Calculated properties

Within r2SCAN on HSE06 geometries, the Li_Ga–Ca_Ga center in GaN (charge -2, spin 1/2, about Cs symmetry, nucleus: Li with 4 N at 1.99 to 2.07 Å, part of the defect, 2.07 Å from the atom with the most spin) is found to have a contact hyperfine coupling to the lithium-7 nucleus of -4.75 MHz, an anisotropic ⁷Li hyperfine constant b (A∥ = a + 2b) of 2.40 MHz, a ⁷Li quadrupole coupling constant (QCC) of -0.17 MHz and a spin density integrated over the atom's Voronoi cell of 0.001 electrons. The Liᵢ–B_Si center in alpha-quartz SiO₂ (charge -1, spin 1/2, about C1 symmetry, nucleus: Li with 3 O at 1.86 to 2.09 Å, 1 B at 2.42 Å and 1 Si at 2.60 Å, part of the defect, 2.6 Å from the atom with the most spin) was studied in DD-PBE0 on HSE06 geometries (remark: this charge is never the stable one), where its contact hyperfine coupling to the lithium-7 nucleus equals 46.4 MHz, its anisotropic ⁷Li hyperfine constant b (A∥ = a + 2b) equals 4.23 MHz, its ⁷Li quadrupole coupling constant (QCC) equals 0.15 MHz and its spin density integrated over the atom's Voronoi cell equals 0.191 electrons. Within PBEsol on HSE06 geometries, the Sc_Al–Li_Al center in AlN (charge -1, spin 1/2, about Cs symmetry, nucleus: Li with 4 N at 1.95 to 2.29 Å, part of the defect, 2.29 Å from the atom with the most spin) is found to have a contact hyperfine coupling to the lithium-7 nucleus of 2.68 MHz, an anisotropic ⁷Li hyperfine constant b (A∥ = a + 2b) of 1.52 MHz, a ⁷Li quadrupole coupling constant (QCC) of -0.32 MHz and a spin density integrated over the atom's Voronoi cell of 0.019 electrons. The Sn_Ga–Li_Ga center in β-Ga₂O₃ (C2/m) (charge +1, spin 1, on the Ga site with 4 O at a mean 1.84 Å and the Ga site with 6 O at a mean 2.00 Å, about Cs symmetry, nucleus: Li with 4 O at 1.83 to 1.93 Å, part of the defect, 1.93 Å from the atom with the most spin) was studied in HSE06 hybrid DFT, where its contact hyperfine coupling to the lithium-7 nucleus equals -3.47 MHz, its anisotropic ⁷Li hyperfine constant b (A∥ = a + 2b) equals -1.26 MHz, its ⁷Li quadrupole coupling constant (QCC) equals 0.25 MHz, its electric field gradient asymmetry parameter equals 0.37, its spin density integrated over the atom's Voronoi cell equals -0.007 electrons and its site-projected net spin of s character (PAW sphere) equals -0.001 electrons. Li_C in C (Fd3̄m) (charge -1, spin 1, about Cs symmetry, nucleus: Li with 6 C at 1.68 to 2.45 Å, part of the defect, 1.81 Å from the atom with the most spin) was studied in PBEsol on HSE06 geometries, where its contact hyperfine coupling to the lithium-7 nucleus equals 6.81 MHz, its anisotropic ⁷Li hyperfine constant b (A∥ = a + 2b) equals -2.61 MHz, its ⁷Li quadrupole coupling constant (QCC) equals 0.56 MHz and its spin density integrated over the atom's Voronoi cell equals 0.195 electrons.